Computed values

MS-PBEl run on A15 W3Si (space group Pm-3n) finished: density of states within about 0.4 eV of the Fermi level = 0.416 states/eV per atom